DFT results

When interstitial H in Ga4Sb3As (P-43m) is calculated with HSE06, the (+/0) charge transition level above the VBM is 0.47 eV and the (+/0) charge transition level below the CBM is 0.00 eV.
When an Al-for-Pb substitution (AlPb) in PbTi2O6 (lead titanium oxide) (C2/m) is calculated with r2SCAN with HSE06 band edges, the (3+/-) charge transition level above the VBM is 1.31 eV and the (3+/-) charge transition level below the CBM is 0.92 eV.
When an O vacancy (VO) in sillenite-type Bi12TiO20 (8c (0.4, 0.4, 0.4)) is calculated with DD-RSH-CAM (remark: further charges may be stable), the (2+/0) charge transition level above the VBM is 3.78 eV and the (2+/0) charge transition level below the CBM is 0.39 eV.
We ran r2SCAN+rVV10 with HSE06 band edges on a Ni-for-Sn substitution (NiSn) in BeCdSn2As4 (beryllium cadmium tin arsenide) (I-4) (2d position, fractional coordinates 0, 0.5, 0.75) and found that its (0/-) charge transition level above the VBM is 0.42 eV, its (0/-) charge transition level below the CBM is 0.42 eV, its (-/2-) charge transition level above the VBM is 0.72 eV and its (-/2-) charge transition level below the CBM is 0.11 eV.